formula & symmetry & functional & bulk modulus B0 [GPa] \\
\hline
CoNiAl2 & I4/mmm, no. 139 & PET-OMat-S (machine-learned potential) & 162 \\